Calculated properties

InGaZnO<sub>4</sub> in a low-density amorphous state at 4.75 g/cm³, O atom (bonded to 1 In, 1 Ga and 1 Zn at 1.78 to 2.14 Å), defect-free quenched configuration #5 | HSE06 on r²SCAN geometries (remark: such values missed their lab check; a learned potential made the glass; the sign means little, as η is near 1) | C_Q (e²qQ/h) of ¹⁷O 3.88 MHz